DFT results

Within PBEsol, Ba2Sn3PbTe6 (Cm) is found to have an average electron effective mass of 0.17 m₀.
Within r2SCAN, BaSr2O3 (Immm) (remark: doubtful) is found to have an average electron effective mass of 0.52 m₀.